DFT results

Task: estimate the r²SCAN result for monoclinic Bi₄NiS₇ [C2/m].
Answer: bulk over shear modulus 1.60, longitudinal sound speed 3.33 km/s, transverse sound speed 1.95 km/s, mean sound speed 2.16 km/s, Debye temperature 223 K and minimum lattice thermal conductivity 0.48 W/(m K)

Task: estimate the r²SCAN result for monoclinic Ag₂B₂SeS₃ [C2].
Answer: elastic constant (C11) 101 GPa, elastic constant (C12) 70.3 GPa, elastic constant (C13) 75.5 GPa, elastic constant (C22) 141 GPa, elastic constant (C23) 78.3 GPa and elastic constant (C33) 148 GPa